formula; symmetry; theory; remark; enthalpy of mixing ΔH_mix from the R-3 end members RbNbCl6 and RbNbI6 [meV atom⁻¹]
RbNbI4Cl2; P-1; HSE; doubtful: it includes the strain energy of another functional's geometry; 8.999
RbNbI2Cl4; P-1; HSE; doubtful: it includes the strain energy of another functional's geometry; 6.313